formula & symmetry & case & theory & remark & result \\
\hline
orthorhombic AlNi6Ti5 & Immm, orthorhombic & - & r2SCAN+rVV10 & - & formation energy -0.42 eV per atom \\
tetragonal CsMg4P2Sb & P4/mmm, tetragonal & - & mBEEF & - & mean electron effective mass 0.38 electron masses \\
monoclinic Al2Ti2W & C2/m, monoclinic & at 5 GPa & HSEsol & - & computed band gap 0.00 eV \\
Pb5S2Se2Te & C2/m & -0.75% uniaxial strain along [010] & hybrid DFT (HSE06) & - & volume 29.2 Å³ per atom \\
trigonal CdPbSnTe3 & P3m1, trigonal & - & DFT (PBEsol) & without LO-TO splitting & highest zone-center phonon frequency 130 cm⁻¹ \\
rhombohedral Hg5SSeTe3 & R3m, rhombohedral & - & SOGGA & - & formation energy -0.12 eV per atom \\
tetragonal Ca3O7Sn2 & I4/mmm, tetragonal & - & r2SCAN+rVV10 & - & mean electron effective mass 0.35 electron masses \\
rhombohedral AuPd2V & R-3m, rhombohedral & - & SevenNet-0 (machine-learned potential) & - & volume 15.5 Å³ per atom \\
trigonal Cd5HgS3Se3 & P3m1, trigonal & - & SevenNet-l3i5 (machine-learned potential) & - & shear modulus (Hill average) 14.36 GPa; Young's modulus (Hill average) 39.26 GPa; elastic constant C11 69.04 GPa; elastic constant C12 41.85 GPa; elastic constant C13 35.38 GPa; elastic constant C33 78.75 GPa \\
hexagonal NbRh2 & P63/mmc, hexagonal & - & BEEF-vdW & doubtful: it includes the strain energy of another functional's geometry & formation energy -0.17 eV per atom \\
orthorhombic SiTi & Cmmm, orthorhombic & - & SG4 & - & density of states within about 0.2 eV of the Fermi level 0.538 states/eV per atom; mean Fermi velocity 4.353 10⁵ m/s \\
orthorhombic BiSSbTe2 & Imm2, orthorhombic & - & hybrid DFT (HSE06) & - & computed band gap 0.00 eV \\
tetragonal Al2HgO4 & P-42m, tetragonal & - & MS-PBEl & - & computed smallest direct gap 1.731 eV \\
tetragonal O4Pb2Sn & I4/mmm, tetragonal & at 3 GPa & DFT (r2SCAN) & doubtful: two programs disagree under PBEsol & onset of strong absorption (10 per μm) 3.248 eV \\
AuCu4Ag2In2 & C2/m & - & DFT (PBEsol) & - & density of states within about 0.2 eV of the Fermi level 0.270 states/eV per atom \\
hexagonal S9Sb2Si3 & P63/m, hexagonal & +1% biaxial strain in the (0001) plane & r2SCAN+D3(BJ) & - & lattice constant a 8.493 Å; lattice constant c 11.58 Å; density 2.830 g/cm³; mean distance to the nearest neighbour 2.169 Å; shortest distance from Sb to its first shell of neighbours 2.484 Å; longest distance from Sb to its first shell of neighbours 2.484 Å \\